r2SCAN gives the (331) face of cubic AuRuSc2 (Fm-3m) a work function of 3.72 eV.
r2SCAN predicts that the (010) face of orthorhombic V2NbC (Cmcm) has a work function of 4.38 eV.
r2SCAN gives the (011) face of orthorhombic Co4Hf3Ge2Si2 (Immm) a work function of 4.02 eV.
r2SCAN gives the (113) face of tetragonal Ga4Au3Sr (P4/mmm) a work function of 3.73 eV.
r2SCAN gives the (100) surface of C15 HfCo2 (Fd-3m) a work function of 3.82 eV.
r2SCAN gives the (301) surface of HfVTc (Imma) a work function of 3.73 eV.
r2SCAN predicts that the (112) face of tetragonal Co2TaB2 (I4/mmm) (treated as non-magnetic) has a work function of 4.95 eV.
r2SCAN gives the (0001) face of hexagonal Cu3Si (P63/mmc) a work function of 4.90 eV.
r2SCAN gives the (213) face of tetragonal ZnZr2 (I4/mmm) a work function of 3.77 eV.
r2SCAN gives the (001) face of orthorhombic NiZr3O (Cmcm) (treated as non-magnetic) a work function of 3.13 eV.
r2SCAN predicts that the (111) face of tetragonal Pt2SmSi2 (P4/nmm) has a work function of 4.20 eV.
r2SCAN gives the (011) face of orthorhombic FeMo6Ta5 (Immm) a work function of 4.02 eV.